| Formula | Space group | Case | Theory | Remark | Result |
|---|---|---|---|---|---|
| Ba2BiTaO6 | R-3, no. 148 | substitutional La impurity at the Ta site (La_Ta), substitution level 1/4 | r2SCAN+D3(BJ)-ATM | - | max. atomic spin moment ms 0.203 μ_B |
| Cs4Pd2TeSe3 | Pm, no. 6 | - | r2SCAN+D3(BJ) | - | cell volume per atom 33.4 Å^3/atom |
| TiVO4 | Pmc2_1, no. 26 | - | PBEsol | - | longitudinal wave speed cL in a polycrystal 5.070 km s⁻¹; polycrystalline transverse sound velocity 2.897 km s⁻¹; Debye characteristic temperature from elastic data 381.1 K |
| Mo4ReS5Se5 | P1, no. 1 | substitutional Cl impurity at the Se site (Cl_Se) (site 4 of 5), substitution level 1/10 | rVV10 | doubtful: the cell isn't fully relaxed | density of states N(E) averaged over approximately EF ± 0.4 eV 0.400 states/eV per atom; total magnetization of the cell 0.000 μ_B; max. atomic spin moment ms 0.000 μ_B |
| Sr2ZrTiO6 | C2/m, no. 12 | substitutional Ba impurity at the Sr site (Ba_Sr), substitution level 1/6 | HSE06 | doubtful: it includes the strain energy of another functional's geometry | substitutional energy 0.14 eV |
| GaAl3N3Sb | - | neutral Al vacancy (site 3 of 3) in a sheet, 32-atom cell | HSE06 | - | density of states N(E) averaged over approximately EF ± 0.4 eV 0.189 states/eV per atom |
| Pb4Hf3TiO12 | Pm, no. 6 | - | SevenNet-l3i5 (machine-learned potential) | - | bulk modulus K 121 GPa |
| HfNiGe | Pnma, no. 62 | - | HSE06 | doubtful: it includes the strain energy of another functional's geometry | formation energy from the elements -0.82 eV/atom |
| Cd3Zn2S3Te2(010) surface | Cm, no. 8 | 6.3 Å thick layer | r²SCAN | - | surface energy per unit area 0.37 J m-2 |
| MgY2HfO6 | P2_1/c, no. 14 | - | r²SCAN | - | formation energy from the elements -3.66 eV/atom |
| Ca5Ga(110) surface | P4/mmm, no. 123 | 10.6 Å thick layer | PBEsol | - | surface energy per unit area 0.56 J m-2 |
| TiFe2Rh(110) surface | F-43m, no. 216 | 6.2 Å thick layer | PBEsol | doubtful | computed bandgap 0.00 eV |
| Cs2PtF6 | P-3m1, no. 164 | substitutional Sr impurity at the Cs site (Sr_Cs), 25% Sr-doped | PBEsol | - | total magnetization of the cell 1 μ_B; max. atomic spin moment ms 0.651 μ_B |
| Ba6Pt2Au(10-10) surface | P-31m, no. 162 | 20.5 Å thick layer | BEEF-vdW | doubtful: it includes the strain energy of another functional's geometry | surface energy per unit area 0.50 J m-2 |
| Cu6Zn | R-3, no. 148 | - | PBEsol | - | cell volume per atom 11.6 Å^3/atom |
| KTlCdSnTe4(010) surface | I222, no. 23 | 12.6 Å thick layer | PET-MAD-S 1.6 (machine-learned potential) | - | surface energy per unit area 0.18 J m-2 |